{"formula": "CuPdP", "sg": "F-43m", "xc": "r2SCAN", "mean Bader charge (Pd) [e]": -0.07, "mean Bader charge (Cu) [e]": 0.40, "mean Bader charge (P) [e]": -0.33}